We ran r²SCAN+U+rVV10 on TlMnO(OH)3 [No. 2] and found that its maximum on-site magnetic moment is 2.42 Bohr magnetons, its saturation magnetic polarisation Js is 0.00 T and its energy of the lowest non-ferromagnetic order relative to the ferromagnetic state is -80.6 meV per magnetic atom.

When delafossite PdCrO2 is calculated with r2SCAN meta-GGA, the magnetic moment per atom is 0.00 μB/atom.

When PICl6 [No. 113] is calculated with r²SCAN+D4, the magnetic moment per atom is 0.00 μB/atom.

We ran r2SCAN meta-GGA on ScMgPd [P-62m] and found that its E_f is -0.61 eV/atom.

When V3MnB2 [No. 38] is calculated with r2SCAN meta-GGA, the computed band gap is 0.00 eV.

We ran HSE06 hybrid DFT on K2BeS2 [No. 72] and found that its atomic volume is 23.7 Å³ per atom.

When W5Sb2S11Br2 [No. 1] is calculated with DFT (PBE), the E_f is -0.70 eV/atom.

When Sr2ThTe4 [I-42d] is calculated with HSE06 hybrid DFT, the computed minimum vertical gap between the valence and conduction bands is 1.94 eV.